First-principles data

Compound  Space group  Functional  Heat of formation [eV/atom]
YZnIn intermetallic  P6̄m2  r²SCAN  -0.55
YAgCd intermetallic  C2/m  PBEsol  -0.33